First-principles data

Calculations on AlFe3Mn (space group P21/c) with DFT-r2SCAN yield a bulk modulus B0 of 123 GPa.

Calculations on ZnCdSeS (space group P3m1) with DFT-r2SCAN yield a bulk modulus B0 of 60 GPa.

With DFT-r2SCAN, we obtain for Ag2Mg2Ca (space group I4/mmm) a bulk modulus B0 of 48 GPa.

With DFT-r2SCAN, we obtain for BiMg2ScO6 (space group R3) a bulk modulus B0 of 153 GPa.

With DFT-r2SCAN, we obtain for Pd2Lu7Te2 (space group Imm2) a bulk modulus B0 of 70 GPa.

Calculations on Ga3RuHf2 (space group P63/mmc) with DFT-r2SCAN yield a bulk modulus B0 of 161 GPa.

With DFT-r2SCAN, we obtain for InCuTm (space group P-62m) a bulk modulus B0 of 88 GPa.

Calculations on CoMoTi4 (space group Cmmm) with DFT-r2SCAN yield a bulk modulus B0 of 135 GPa.